Formula; Space group; Case; Method; Remark; Result
HfZrTiN3; P3m1; S substituting for N (next to 3 Hf and 3 Zr), 16.7% S; PBEsol; -; "lattice parameter a 3.171 Å; lattice constant c 8.068 Å; average nearest-neighbor distance at the 6-coordinate dopant site 2.631 Å; per-atom volume change ΔV/V0 7.951 %"
AgTaS3(001); Pnma; 12.3 Å film; PBEsol; -; electron affinity 5.30 eV
MnS; R-3m; neutral S interstitial, 28-atom cell; PBEsol; -; "total magnetic moment per cell 0.001 Bohr magnetons; largest atomic spin magnetic moment 3.960 Bohr magnetons"
ordered Ga0.5Al1.5O3; R3; neutral missing gallium atom (VGa), 40-atom cell, from the pure elements; PBEsol+D3; doubtful: it includes the strain energy of another functional's geometry; E_form 9.36 eV